{"compound": "orthorhombic iron digermanide", "space_group": "Fmmm, No. 69", "measured": "FeGe2 (I4/mcm): ordered moment = 1 μB (for Fe, 4.2 K, approximate)", "method": "DFT-PBEsol", "N(E) within ~0.4 eV of E_F [states/eV per atom]": 0.472, "maximum spin magnetic moment on a single atom [μB]": 1.266}
{"compound": "trigonal InBAsSb", "space_group": "P3m1, No. 156", "method": "PBE+D3", "compression modulus [GPa]": 66}
{"compound": "tetragonal CoFeNi₂", "space_group": "P4mm, No. 99", "method": "DFT-r2SCAN", "magnetization M [μB per atom]": 1.52}
{"compound": "tetragonal NiGeSe₂", "space_group": "P4mm, No. 99", "system": "same cell size and shape as PbGeSe₂", "method": "optB86b-vdW", "magnetization M [μB per atom]": 0.27}
{"compound": "Zr4WC5", "space_group": "R-3m", "system": "-1% biaxial strain in the (0001) plane", "method": "vdW-DF-C09", "mean atomic volume [Å^3/atom]": 12.1}
{"compound": "tetragonal VMoN₂", "space_group": "P4/mmm, No. 123", "system": "same cell size and shape as HfMoN₂", "method": "WC", "N(E) within ~0.2 eV of E_F [states/eV per atom]": 0.952, "mean carrier speed at the Fermi energy [10⁵ m/s]": 3.108, "DOS spin polarization near E_F [%]": 18.79, "maximum spin magnetic moment on a single atom [μB]": 1.139}
{"compound": "1:2 ordered perovskite barium magnesium niobium oxide", "method": "SevenNet-l3i5 (machine-learned potential)", "formation energy [eV per atom]": -2.86}
{"compound": "Ga4InN5", "space_group": "R-3m", "method": "DFT-r2SCAN", "electron effective mass [m_0]": 0.24}